DFT results

Task: estimate the r²SCAN+rVV10 result for In<sub>2</sub>GeS<sub>5</sub> in Pmmn.
Answer: volumetric mass density 4.28 g/cm^3, E<sub>hull</sub> (compound itself excluded from the hull) 17 meV atom⁻¹ and cohesive energy 3.71 eV atom⁻¹